Computed values

Q: What does RPBE on r2SCAN geometries give for vacancy-assisted Mg migration in VN (P-6m2) (on V's site, paired with a vacancy of V) (remark: the same calculation in r2SCAN missed its lab check; a structure wasn't relaxed in its final electronic state)?
A: The diffusion activation energy at constant vacancy concentration is 1.88 eV.